crystal	space group	case	theory	result
Y2Ni4Ga3(021) slab	Cmce	-	the study of adsorption in BEEF-vdW (on RPBE's structures)	BEEF-vdW error estimate for E_ads(H) 0.07 eV; BEEF-vdW ensemble standard deviation of the CO adsorption energy 0.31 eV; BEEF-vdW ensemble uncertainty in the adsorption energy difference between H and CO 0.30 eV
Ru (ruthenium)	-	(0001) face	the study of adsorption in BEEF-vdW (on RPBE's structures)	BEEF-vdW error estimate for E_ads(H) 0.08 eV; BEEF-vdW error estimate for E_ads(S) 0.21 eV; BEEF-vdW ensemble standard deviation of E_ads(H) − E_ads(S) 0.17 eV
Zr6C3O2(001) slab	C2/m	-	the study of adsorption in BEEF-vdW (on RPBE's structures)	BEEF-vdW error estimate for E_ads(H) 0.10 eV
Sc5Rh4Ge10(110) slab	P4/mbm	-	the study of adsorption in BEEF-vdW (on RPBE's structures)	BEEF-vdW error estimate for E_ads(H) 0.08 eV; BEEF-vdW ensemble standard deviation of the CO adsorption energy 0.17 eV; BEEF-vdW ensemble uncertainty in the adsorption energy difference between H and CO 0.15 eV
pyrite-type iridium oxide(111) slab	-	-	the study of adsorption in BEEF-vdW (on RPBE's structures)	BEEF-vdW error estimate for E_ads(H) 0.16 eV; BEEF-vdW error estimate for E_ads(S) 0.18 eV; BEEF-vdW ensemble standard deviation of E_ads(H) − E_ads(S) 0.15 eV
Zr3GaC(010) slab	Cmcm	-	the study of adsorption in BEEF-vdW (on RPBE's structures)	BEEF-vdW error estimate for E_ads(H) 0.10 eV
Pd3CuAl(151) slab	Cmcm	slab: large	the study of adsorption in BEEF-vdW (on RPBE's structures)	BEEF-vdW error estimate for E_ads(H) 0.10 eV; BEEF-vdW error estimate for E_ads(S) 0.14 eV; BEEF-vdW ensemble standard deviation of E_ads(H) − E_ads(S) 0.15 eV
Nb4SiC2(0001) slab	P63/mmc	slab: large	the study of adsorption in BEEF-vdW (on RPBE's structures)	BEEF-vdW error estimate for E_ads(H) 0.11 eV
Ta2OsB2(101) slab	P4/mnc	-	the study of adsorption in BEEF-vdW (on RPBE's structures)	BEEF-vdW error estimate for E_ads(H) 0.08 eV
Rh3Te8(10-11) slab	R-3	-	the study of adsorption in BEEF-vdW (on RPBE's structures)	BEEF-vdW error estimate for E_ads(H) 0.09 eV; BEEF-vdW error estimate for E_ads(S) 0.09 eV; BEEF-vdW ensemble standard deviation of E_ads(H) − E_ads(S) 0.11 eV
Pd20Te7(01-12) slab	R-3	-	the study of adsorption in BEEF-vdW (on RPBE's structures)	BEEF-vdW error estimate for E_ads(H) 0.09 eV; BEEF-vdW ensemble standard deviation of the CO adsorption energy 0.14 eV; BEEF-vdW ensemble uncertainty in the adsorption energy difference between H and CO 0.08 eV
PrMgSn(210) slab	Pnma	-	the study of adsorption in BEEF-vdW (on RPBE's structures)	BEEF-vdW error estimate for E_ads(H) 0.14 eV; BEEF-vdW ensemble standard deviation of the CO adsorption energy 0.18 eV; BEEF-vdW ensemble uncertainty in the adsorption energy difference between H and CO 0.10 eV
hollandite-type KCr4O8(100) slab	-	-	the study of adsorption in BEEF-vdW (on RPBE's structures)	BEEF-vdW error estimate for E_ads(H) 0.23 eV; BEEF-vdW error estimate for E_ads(O) 0.42 eV; BEEF-vdW ensemble standard deviation of E_ads(H) − E_ads(O) 0.63 eV
HfNi2Si3(001) slab	I4/mmm	slab: large	the study of adsorption in BEEF-vdW (on RPBE's structures)	BEEF-vdW error estimate for E_ads(H) 0.08 eV
Ca3LaPd4(001) slab	Amm2	slab: large	the study of adsorption in BEEF-vdW (on RPBE's structures)	BEEF-vdW error estimate for E_ads(H) 0.08 eV; BEEF-vdW error estimate for E_ads(S) 0.16 eV; BEEF-vdW ensemble standard deviation of E_ads(H) − E_ads(S) 0.19 eV
Zr4NiIr(211) slab	I422	-	the study of adsorption in BEEF-vdW (on RPBE's structures)	BEEF-vdW error estimate for E_ads(H) 0.09 eV
B2 NiSi	Pm-3m	(100) surface	the study of adsorption in BEEF-vdW (on RPBE's structures)	BEEF-vdW error estimate for E_ads(H) 0.14 eV; BEEF-vdW error estimate for E_ads(S) 0.25 eV; BEEF-vdW ensemble standard deviation of E_ads(H) − E_ads(S) 0.21 eV
YHf2N3(10-12) slab	P-3m1	slab: large	the study of adsorption in BEEF-vdW (on RPBE's structures)	BEEF-vdW error estimate for E_ads(H) 0.20 eV; BEEF-vdW error estimate for E_ads(N) 0.16 eV; BEEF-vdW ensemble standard deviation of E_ads(H) − E_ads(N) 0.10 eV
niobium gallium carbide MAX phase(0001) slab	P63/mmc	slab: large	the study of adsorption in BEEF-vdW (on RPBE's structures)	BEEF-vdW error estimate for E_ads(H) 0.08 eV
ZrBeB(10-11) slab	P-6m2	-	the study of adsorption in BEEF-vdW (on RPBE's structures)	BEEF-vdW error estimate for E_ads(H) 0.09 eV; BEEF-vdW ensemble standard deviation of the OH adsorption energy 0.27 eV; BEEF-vdW ensemble uncertainty in the adsorption energy difference between H and OH 0.19 eV
Ni5IrIn3PbSn2	Pmm2	(100) surface	the study of adsorption in BEEF-vdW (on RPBE's structures)	BEEF-vdW error estimate for E_ads(H) 0.10 eV; BEEF-vdW error estimate for E_ads(S) 0.20 eV; BEEF-vdW ensemble standard deviation of E_ads(H) − E_ads(S) 0.13 eV
Mo6Ni7(0001) slab	R-3m	-	the study of adsorption in BEEF-vdW (on RPBE's structures)	BEEF-vdW error estimate for E_ads(H) 0.07 eV; BEEF-vdW error estimate for E_ads(Cl) 0.29 eV; BEEF-vdW ensemble standard deviation of E_ads(H) − E_ads(Cl) 0.24 eV
Ba3BiO(110) slab	Pm-3m	-	the study of adsorption in BEEF-vdW (on RPBE's structures)	BEEF-vdW error estimate for E_ads(H) 0.15 eV
Pd3Te2(110) slab	Cmcm	-	the study of adsorption in BEEF-vdW (on RPBE's structures)	BEEF-vdW error estimate for E_ads(H) 0.10 eV; BEEF-vdW error estimate for E_ads(S) 0.16 eV; BEEF-vdW ensemble standard deviation of E_ads(H) − E_ads(S) 0.09 eV